First-principles data

* Ba3Pt4Zn7 [P-1], neutral Zn-on-Pt antisite (7-fold site), 28-atom cell: r2SCAN+D3(BJ) average DOS within approximately ±0.4 eV of the Fermi level 0.415 states/eV per atom
* rhombohedral Mn$_5$Al$_8$, substitutional antimony impurity at the aluminum site ($\mathrm{Sb_{Al}}$) (next to 7 Al and 5 Mn), substitution level 1/16: r2SCAN+rVV10 average DOS within approximately ±0.4 eV of the Fermi level 0.507 states/eV per atom, spin polarization near E$_F$ -23.03 %, net spin magnetic moment per cell 28.97 μ_B, max. atomic spin moment m$_s$ 3.309 μ_B
* Sc2In4Te3S5 [Pm]: r2SCAN+rVV10 average DOS within approximately ±0.4 eV of the Fermi level 0.309 states/eV per atom
* tetragonal ScHfTi$_2$Sb$_2$ [No. 107], substitutional tantalum impurity at the titanium site ($\mathrm{Ta_{Ti}}$), substitution level 1/10: hybrid DFT (HSE06) average DOS within approximately ±0.4 eV of the Fermi level 0.563 states/eV per atom